| Formula | Space group | System | Method | Remark | Result |
|---|---|---|---|---|---|
| monoclinic HfO2 | P21/c | Ba on Hf's site next to interstitial Li | DFT-HSE06 | - | E$_{bind}$ (Ba$_\text{Hf}^{2-}$ + Li$_\text{i}^{1+}$ ⇌ (Ba$_\text{Hf}$–Li$_\text{i}$)$^{1-}$, > 0 is attractive) 0.72 eV |
| ordered Hf$_{0.5}$Zr$_{0.5}$O$_2$ | Pc, No. 7 | Sc-on-Hf substitution next to an Y-on-Zr substitution, atomically ordered alloy | DFT-r2SCAN | the host may rearrange around Sc_Hf–Y_Zr(+2); the host may rearrange around Sc_Hf(+1); the host may rearrange around Y_Zr(+1) | E$_{bind}$ (Sc$_\text{Hf}^{1+}$ + Y$_\text{Zr}^{1+}$ ⇌ (Sc$_\text{Hf}$–Y$_\text{Zr}$)$^{2+}$, > 0 is attractive) 0.34 eV |
| m-O$_2$Zr | - | Nb-on-Zr substitution next to an Y-on-Zr substitution | DFT-r2SCAN | - | E$_{bind}$ (Nb$_\text{Zr}^{1+}$ + Y$_\text{Zr}^{1-}$ ⇌ (Nb$_\text{Zr}$–Y$_\text{Zr}$)$^{0}$, > 0 is attractive) 0.28 eV; E$_{bind}$ (Nb$_\text{Zr}^{0}$ + Y$_\text{Zr}^{1-}$ ⇌ (Nb$_\text{Zr}$–Y$_\text{Zr}$)$^{1-}$, > 0 is attractive) 0.08 eV; E$_{bind}$ (Nb$_\text{Zr}^{1-}$ + Y$_\text{Zr}^{1-}$ ⇌ (Nb$_\text{Zr}$–Y$_\text{Zr}$)$^{2-}$, > 0 is attractive) -0.10 eV |
| beta-Ga$_2$O$_3$ | - | Fe-on-Ga substitution next to a S-on-O substitution | DFT-HSE06 | Fe_Ga–S_O(+6) may not be converged; the host may rearrange around Fe_Ga–S_O(+6); S_O(+4) may not be converged; the host may rearrange around S_O(+4) | E$_{bind}$ (Fe$_\text{Ga}^{1+}$ + S$_\text{O}^{4+}$ + h⁺ ⇌ (Fe$_\text{Ga}$–S$_\text{O}$)$^{6+}$, > 0 is attractive) 0.47 eV |
| GaInO$_4$Zn | P2/m, No. 10 | N-on-O substitution next to a Sn-on-Ga substitution, atomically ordered alloy | DFT-HSE06 | the host may rearrange around N_O–Sn_Ga(+3); N_O(+5) may not be converged | E$_{bind}$ (E$_F$ at the VBM, > 0 is attractive) -3.44 eV |
| alpha-quartz O$_2$Si | P3$_2$21, No. 154 | C-on-Si substitution next to a Sn-on-Si substitution | DFT-HSE06 | the host may rearrange around C_Si–Sn_Si(-1) | E$_{bind}$ (C$_\text{Si}^{0}$ + Sn$_\text{Si}^{1-}$ ⇌ (C$_\text{Si}$–Sn$_\text{Si}$)$^{1-}$, > 0 is attractive) 0.94 eV |
| GaN | - | Ca-on-Ga substitution next to the Ga vacancy | DFT-r2SCAN | the host may rearrange around Ca_Ga–v_Ga(-1); Ca_Ga–v_Ga can rearrange into a lower defect | E$_{bind}$ (Ca$_\text{Ga}^{1-}$ + V$_\text{Ga}^{0}$ ⇌ (Ca$_\text{Ga}$–V$_\text{Ga}$)$^{1-}$, > 0 is attractive) 0.42 eV |
| θ-Al2O3 | C2/m | Mg on Al's site next to a vacancy of Al | DFT-HSE06 | Mg_Al–v_Al(+2) can rearrange into a lower defect; the host may rearrange around Mg_Al–v_Al(+2); Mg_Al–v_Al can rearrange into a lower defect; the host may rearrange around v_Al(+1) | E$_{bind}$ (Mg$_\text{Al}^{1+}$ + V$_\text{Al}^{1+}$ ⇌ (Mg$_\text{Al}$–V$_\text{Al}$)$^{2+}$, > 0 is attractive) 0.68 eV |
| 4H-CSi | P6$_3$mc, No. 186 | B-on-C substitution next to the Si vacancy | DFT-HSE06 | B_C–v_Si(-1) can rearrange into a lower defect; B_C–v_Si can rearrange into a lower defect; v_Si can rearrange into a lower defect | E$_{bind}$ (E$_F$ at midgap, > 0 is attractive) 1.16 eV |